the reaction Ru(dmbd)* → Ru(CH3C(CH)C(CH2)CH3)* + H* on Ru(10-11), dmbd: 2,3-dimethylbutadiene by harmonic transition-state theory on rev-vdW-DF2 (remark: this method missed its lab check on barriers) -> log10 of the forward rate constant in s⁻¹ at 200 °C 9.0, log10 of the forward rate constant in s⁻¹ at 300 °C 9.7, log10 of the forward rate constant in s⁻¹ at 400 °C 10.2, log10(k_rev/s⁻¹) at 300 °C, per site at unit coverages 5.3